Computed values

La6CuSe5 [C2/m] was studied in PET-OMat-S (machine-learned potential), where its softest optical mode frequency at q = 0 (negative if unstable) equals 62.45 1/cm.
SrNiAl2 [R-3m] was studied in MACE-MPA-0 (machine-learned potential), where its softest optical mode frequency at q = 0 (negative if unstable) equals 89.33 1/cm.
Within PBEsol, InGa2Te4 [I-42m] is found to have a softest optical mode frequency at q = 0 (negative if unstable) of 18.24 1/cm.
Within rVV10, VPtS2Se2 [C2/m] is found to have a softest optical mode frequency at q = 0 (negative if unstable) of 62.27 1/cm.
Within PBEsol, NbRu5 [Cmmm] is found to have a softest optical mode frequency at q = 0 (negative if unstable) of 122.4 1/cm.
Sr2Ta2O7 [C2/m] was studied in MACE-MPA-0 (machine-learned potential), where its softest optical mode frequency at q = 0 (negative if unstable) equals 80.79 1/cm.
FrCuF3 [I4/mcm] was studied in PET-MAD-S 1.6 (machine-learned potential), where its softest optical mode frequency at q = 0 (negative if unstable) equals 52.20 1/cm.
Sc5BiTe4 [Immm] was studied in SevenNet-l3i5 (machine-learned potential), where its softest optical mode frequency at q = 0 (negative if unstable) equals -76.77 1/cm.
Within PBEsol, RbZnI3 [C2/m] is found to have a softest optical mode frequency at q = 0 (negative if unstable) of 19.39 1/cm.
Within SevenNet-0 (machine-learned potential), Ba2PtSi [R3m] is found to have a softest optical mode frequency at q = 0 (negative if unstable) of 36.83 1/cm.
Within PET-OMAD-S (machine-learned potential), Sc5ZrRu6 [Immm] is found to have a softest optical mode frequency at q = 0 (negative if unstable) of 119.5 1/cm.
Within rVV10, Hf4NbS10 [C2/m] is found to have a softest optical mode frequency at q = 0 (negative if unstable) of 38.24 1/cm.